the interface between Sr(001) and Nb-terminated Nb2AlC(0001) was studied in r2SCAN+rVV10, where its work of separation equals 1.85 J/m², its work of adhesion (at most twice the metal's surface energy) equals 0.84 J/m², its contact angle equals 0 degrees and its spacing equals 2.96 Å.
Within r2SCAN+rVV10, Fm-3m TiN(100) grown on Pm-3m K3OI(110) (remark: this method failed a lab check: work of separation) is found to have a work of separation of 0.29 J/m².
Within r2SCAN+rVV10, P6_3/mmc Be(0001) grown on I4_1/a BaAu2O4(110) (remark: this method failed a lab check: work of separation) is found to have a work of separation of 4.55 J/m².
a TiNi/4H-SiC(0001) Schottky contact was studied in r2SCAN meta-GGA, where its interface energy equals 1.06 J/m².